DFT results

We ran DFT (LDA) on BaFe<sub>2</sub>S<sub>4</sub> (1 0 0) (No. 87) (slab thickness = 3.6 Å) (remark: doubtful) and found that its γ<sub>surf</sub> is 0.51 J/m2.

When beta-Pt<sub>2</sub>Si (10-10) (slab thickness = 22.5 Å) is calculated with DFT-r2SCAN, the mean nearest-neighbour (NN) spacing is 2.401 angstrom, the slab thickness between the outermost nuclei is 20.89 angstrom and the separation of the closest pair of atoms is 2.299 angstrom.

We ran PW91 on BaCaMg<sub>8</sub>Y<sub>2</sub> (No. 156) and found that its density of states within about 0.4 eV of the Fermi energy is 0.888 states/eV per atom.

We ran DFT-PBE on PbSnSTe (11-20) (No. 160) (slab thickness = 8.8 Å) and found that its valence band maximum below the vacuum level is 4.56 eV.

We ran DFT-r2SCAN on ordered Cd<sub>0.75</sub>Zn<sub>0.25</sub>O (No. 12) and found that its cell volume per atom is 12.2 A^3/atom.

When the point defect In<sub>Ga</sub> (q = 0) (site 3 of 3) in ordered In<sub>0.5</sub>Ga<sub>1.5</sub>S<sub>3</sub> (No. 146) (30-atom supercell) is calculated with PBE0@PBE, the calculated max. energy gap near E<sub>F</sub> is 1.910 eV and the calculated E<sub>LUMO</sub> − E<sub>HOMO</sub> is 1.910 eV.

We ran rSCAN on WTiO<sub>4</sub> (No. 8) (remark: doubtful: it includes the strain energy of another functional's geometry) and found that its heat of formation is -2.60 eV/atom.

We ran CHGNet 0.3.0 (machine-learned potential) on A-type Y<sub>2</sub>O<sub>3</sub> (0001) (slab thickness = 5.8 Å) and found that its γ<sub>surf</sub> is 0.63 J/m2. Experimentally, Y2O3 (cubic, Ia-3) has a mean surface energy of 1.66 J/m² (surface enthalpy).

We ran WC on NiCu (0 0 1) (No. 129) (slab thickness = 21.1 Å) and found that its work function Φ is 4.59 eV.

When HfSiO<sub>4</sub> (0 1 0) (No. 65) (slab thickness = 13.1 Å) is calculated with PBE0@PBE, the calculated band gap E<sub>g</sub> is 4.26 eV. When bulk HfSiO4 (amorphous) is measured, the band gap is 6.0 eV.

When the point defect Ga<sub>Si</sub> in CaSnSiO<sub>5</sub> (No. 15) (site fraction 1/4) is calculated with DFT-PBEsol, the net spin magnetic moment per cell is 1 Bohr magnetons and the maximum spin magnetic moment on a single atom is 0.158 Bohr magnetons.

When the (110) surface of rock-salt LaAs (Fm-3m) (10.9 Å film) is calculated with DFT-PBE, the mean nearest-neighbour (NN) spacing is 3.016 angstrom, the slab thickness between the outermost nuclei is 8.668 angstrom and the separation of the closest pair of atoms is 2.957 angstrom.